Simulation summary

- tetragonal CuAuPt4 in P4/mmm, (110)-oriented surface, slab thickness = 7.8 Å: AM05 (remark: doubtful) work function Φ 5.38 eV
- bcc Au, (311)-oriented surface, slab thickness = 12.2 Å: DFT (PBEsol) work function Φ 5.35 eV [experimental value: Au (Fm-3m): work function 5.1 eV (approximate)]
- tetragonal Cu2NiIr in P4mm, (110)-oriented surface, slab thickness = 3.7 Å: r2SCAN+rVV10 work function Φ 5.05 eV
- Ti4Ir3 in P63/m, (0001) surface, 11.0 Å film: r2SCAN+SOC work function Φ 4.33 eV
- ScHf4Rh5 in P4/mmm, (110) surface, 9.2 Å film: DFT (LDA) work function Φ 3.85 eV
- tetragonal CuPdBaSb2 in P4/nmm, (100)-oriented surface, slab thickness = 4.7 Å: DFT (PBEsol) work function Φ 3.57 eV
- Ir8Mg, (110) film, ~12 Å thick ({100} of the parent cubic lattice), outermost Ir replaced by Ru: DFT (r2SCAN) work function Φ 4.90 eV
- monoclinic InPdPt in C2/m, (010)-oriented surface, slab thickness = 8.2 Å: hybrid DFT (HSE06) work function Φ 4.58 eV
- rhombohedral Sb3Te2 in R-3m, (11-20)-oriented surface, slab thickness = 10.5 Å: vdW-DF-C09 work function Φ 4.66 eV
- rhombohedral BiAuPd4Mg2 in R-3m, (11-20)-oriented surface, slab thickness = 9.1 Å: HSE12s work function Φ 4.29 eV
- tetragonal In4Ba9 in I4/m, (101)-oriented surface, slab thickness = 16.2 Å: DFT (PBEsol) work function Φ 2.30 eV
- orthorhombic ZnAu8Hf2 in Immm, (001)-oriented surface, slab thickness = 12.7 Å: DFT (r2SCAN) work function Φ 4.27 eV
- hexagonal Hf4C2SbAs in P-6m2, (11-20)-oriented surface, slab thickness = 6.7 Å: DFT (r2SCAN) work function Φ 3.83 eV
- tetragonal ZnCoIr2 in P4mm, (110)-oriented surface, slab thickness = 5.7 Å: DFT (r2SCAN) (remark: doubtful) work function Φ 4.99 eV
- rhombohedral Pd3Fe in R-3m, (11-20)-oriented surface, slab thickness = 5.4 Å: DFT (LDA) work function Φ 5.00 eV
- tetragonal Zr2Ge in I4/mmm, (100)-oriented surface, slab thickness = 5.8 Å: r2SCAN+rVV10 work function Φ 3.56 eV
- trigonal SnAuAs in P3m1, (11-20)-oriented surface, slab thickness = 3.9 Å: DFT (r2SCAN) work function Φ 4.74 eV
- cubic Ta in Im-3m, (311)-oriented surface, slab thickness = 4.5 Å: hybrid DFT (HSE06) work function Φ 3.84 eV [experimental value: Ta (bcc, Im-3m): work function 4.19 eV]
- tetragonal CuPt2W in P4/mmm, (110)-oriented surface, slab thickness = 3.9 Å: DFT (r2SCAN) work function Φ 5.06 eV
- orthorhombic Rh3Zr2Hf in Immm, (010)-oriented surface, slab thickness = 8.7 Å: DFT (PBEsol) work function Φ 4.23 eV
- BaAg5Zn2 in Immm, (100) surface, 10.4 Å film: DFT (r2SCAN) work function Φ 3.37 eV
- triclinic Ni13V2 in P-1, (010)-oriented surface, slab thickness = 11.4 Å: HISS work function Φ 4.50 eV
- WNi3 in I4/mmm, (100) surface, 7.1 Å film: HISS+SOC work function Φ 5.02 eV
- orthorhombic PtPdRb2O4 in Amm2, (010)-oriented surface, slab thickness = 7.3 Å: hybrid DFT (HSE06) work function Φ 4.04 eV